Calculated properties

Task: estimate the HSE06 with spin-orbit coupling result for ScBiSe3 in #11.
Answer: difference between the direct and fundamental band gaps (HSE06+SOC) 0.09 eV and SOC-induced band gap narrowing (HSE06) 0.51 eV